{"compound": "CsPaH2Cl8", "space_group": "P-1", "method": "r2SCAN+rVV10", "elastic constant (C45) [GPa]": 1.7, "elastic constant (C46) [GPa]": -2.0, "elastic constant (C56) [GPa]": -0.7}
{"compound": "Ag2SnSe3", "space_group": "Cmc21", "method": "r2SCAN+rVV10", "elastic constant (C11) [GPa]": 57.7, "elastic constant (C12) [GPa]": 42.6, "elastic constant (C13) [GPa]": 38.7, "elastic constant (C22) [GPa]": 65.1, "elastic constant (C23) [GPa]": 41.1, "elastic constant (C33) [GPa]": 76.9}